DFT results

Crystal, Symmetry, Case, Functional, Unit cell dimension a [Å], Length of lattice vector c [Å], D_calc [g/cm³], Nearest-neighbor distance averaged over all atoms [Å], Shortest Al–neighbor distance in the first coordination shell [Å], Longest Al–neighbour distance in the first coordination sphere [Å]
rhombohedral InAlO₃, R32, (112̄0) plane strained biaxially by -1.5%, GGA-PBE, 5.198, 13.56, 5.883, 1.970, 1.910, 1.993